Calculated properties

Task: estimate the PBEsol result for the (010) face of orthorhombic TiW2NbO8 in Imm2 (6.9 Å slab).
Answer: E_vac − EF 5.15 eV

Q: What does PBEsol give for the neutral As_i defect in triclinic AuAsTe in P-1 (periodic cell with 30 atoms)?
A: The maximum displacement of a host atom from its unrelaxed position is 0.957 Å.

Q: What does PBEsol give for the (10-10) face of rhombohedral Co3Zn in R-3m (4.3 Å slab)?
A: The mean nearest-neighbour distance is 2.363 Å, the slab thickness d between the centres of the outermost atoms is 3.843 Å and the smallest interatomic separation is 2.279 Å.

Q: What does r2SCAN give for the (110) surface of HfTi3C2N2 in P4mm (8.7 Å film)?
A: The E_vac − EF is 3.29 eV.

Q: What does PBEsol give for the (010) face of monoclinic ordered PbS0.75Se0.25 in P2_1/m (6.3 Å slab)?
A: The calculated band gap is 0.53 eV.

Task: estimate the rVV10 result for rhombohedral WSTe in R3m.
Answer: atomic volume 22.5 Å³ per atom

Q: What does DD-RSH-CAM give for the Br_I defect in rhombohedral SrCaPI in R3m (doped with 25% bromine)?
A: The calculated largest gap near EF is 2.754 eV and the calculated E_LUMO − E_HOMO is 2.754 eV.

Q: What does PBEsol give for tetragonal YNiP2 in I-4m2?
A: The ΘD (elastic) is 524.0 K.